Crystal	Case	Functional	Remark	Result
OH-terminated amorphous TiO2 (4.1 OH nm⁻²)	reaction Mo(CO)6 → Mo(CO)5* + CO, 1.46 nm² supercell	HSE06-D3(BJ)//r²SCAN+rVV10	not checked against measurements; one patch of a glass that a learned potential made	reaction energy (from the separated reactants to the adsorbed products) -0.15 eV; reaction energy (from the separated reactants to the separated products) 0.10 eV; desorption energy of the gaseous product 0.24 eV
gas-phase dissociation MoCl5(NHtBu)⁻ (in loosely held pieces) → MoCl4(NHtBu) + Cl⁻	-	ωB97M-V//ωB97X-D3(BJ)	not checked against measurements; far from the other functionals	dissociation energy at 0 K 2.75 eV